First-principles data

ZrTa₂Nb₃N₆ (Amm2); DFT (PBEsol); formation energy -1.65 eV per atom